formula; space group; functional; result
Ni₈Pt; No. 139; r²SCAN; "reflectance (λ = 450 nm) 69 %; reflectance (λ = 550 nm) 70 %; reflectance (λ = 633 nm) 71 %; reflectance (λ = 650 nm) 71 %"
AcFeN₃; No. 12; r²SCAN; "shortest N–N distance 1.20 Å; nearest-neighbour bond length d(Fe–N) 1.70 Å; nearest-neighbour bond length d(Ac–N) 2.63 Å"
MgTa₂(P₂O₇)₃; No. 14; r²SCAN; cohesive energy with SOC 5.84 eV per atom
CuMnCr₄Se₈; No. 216; r²SCAN; g(EF) 0.27 per eV per atom